- gallium(III) antimonide (space group Cmcm, No. 63), lattice fixed to that of InSb: PBEsol mean nearest-neighbor separation 2.921 angstrom, ⟨d⟩ from the Ga site to its 8 NNs 3.204 angstrom
- Cr3Si-type Nb₃Sb, (111)-plane biaxial strain: +2%, cell clamped out of plane: r²SCAN mean nearest-neighbor separation 2.753 angstrom, shortest bond length from Nb to its first coordination sphere 2.676 angstrom, longest center-to-vertex distance in the Nb coordination polyhedron 3.319 angstrom
- Sb₂TeSe (space group P3m1, No. 156), (0001)-plane biaxial strain: +2%, cell clamped out of plane: PBE+D3(BJ) mean nearest-neighbor separation 2.962 angstrom, shortest bond length from Sb to its first coordination sphere 2.864 angstrom, longest center-to-vertex distance in the Sb coordination polyhedron 3.365 angstrom
- Ga₂Te₂Se, two-dimensional (2D) nanosheet: PBEsol mean nearest-neighbor separation 2.534 angstrom, distance between the outermost atomic planes 4.914 angstrom, unit cell dimension a 3.899 angstrom, b 10.22 angstrom, average first-shell bond length around the Ga site 2.778 angstrom
- titanium trialuminide (space group Pm-3m, No. 221), lattice fixed to that of HfAl₃: PBEsol mean nearest-neighbor separation 2.872 angstrom, ⟨d⟩ from the Ti site to its 12 NNs 2.872 angstrom
- YGaAlN3 (space group I4mm), on the lattice of YScAlN3: PBEsol mean nearest-neighbor separation 2.021 angstrom, average first-shell bond length around the Ga site 1.907 angstrom
- SiO2 (space group Cmce), +1.5% uniaxial strain along [010], other dimensions held: PBEsol mean nearest-neighbor separation 1.614 angstrom, shortest bond length from O to its first coordination sphere 1.611 angstrom, longest center-to-vertex distance in the O coordination polyhedron 1.621 angstrom
- TiCuAl4 (space group Amm2), +1% biaxial strain in the (001) plane, other dimensions held: PBE mean nearest-neighbor separation 2.746 angstrom, shortest bond length from Ti to its first coordination sphere 2.791 angstrom, longest center-to-vertex distance in the Ti coordination polyhedron 2.880 angstrom
- CeMo₂CSi₂ (space group P4/mmm, No. 123), (110)-plane biaxial strain: +1.5%, cell clamped out of plane: PBEsol mean nearest-neighbor separation 2.294 angstrom, shortest bond length from Mo to its first coordination sphere 2.107 angstrom, longest center-to-vertex distance in the Mo coordination polyhedron 2.107 angstrom
- melilite-type Sr2MgSi2O7 (space group P-421m), on the lattice of Sr2MgGe2O7: r²SCAN mean nearest-neighbor separation 1.829 angstrom, ⟨d⟩ from the Si site to its 4 NNs 1.646 angstrom
- AgSnN (space group P6₃mc, No. 186), lattice fixed to that of NaSnN: r²SCAN mean nearest-neighbor separation 2.391 angstrom, ⟨d⟩ from the Ag site to its 3 NNs 2.849 angstrom
- PtSnS (space group P2₁3, No. 198), sheared by +1.12% between the [110] and [001] axes: PBEsol mean nearest-neighbor separation 2.491 angstrom, shortest bond length from S to its first coordination sphere 2.460 angstrom, longest center-to-vertex distance in the S coordination polyhedron 2.547 angstrom
- Li₄ZrCO₆ (space group C2, No. 5), lattice fixed to that of Li₄TiCO₆: r²SCAN mean nearest-neighbor separation 1.661 angstrom, ⟨d⟩ from the Zr site to its 3 NNs 1.934 angstrom
- HfZrGeSiO₈ (space group I-4, No. 82), (001)-plane biaxial strain: +1.6%, cell clamped out of plane: PBE mean nearest-neighbor separation 1.817 angstrom, shortest bond length from O to its first coordination sphere 1.687 angstrom, longest center-to-vertex distance in the O coordination polyhedron 1.804 angstrom
- Sn3Ge5 (space group P3m1), +1% biaxial strain in the (0001) plane, other dimensions held: PBEsol mean nearest-neighbor separation 2.559 angstrom, shortest bond length from Ge to its first coordination sphere 2.468 angstrom, longest center-to-vertex distance in the Ge coordination polyhedron 2.643 angstrom
- tetragonal BaTiO3 (space group P4mm), +1.5% biaxial strain in the (100) plane, other dimensions held: PBEsol mean nearest-neighbor separation 2.090 angstrom, shortest bond length from O to its first coordination sphere 1.831 angstrom, longest center-to-vertex distance in the O coordination polyhedron 2.015 angstrom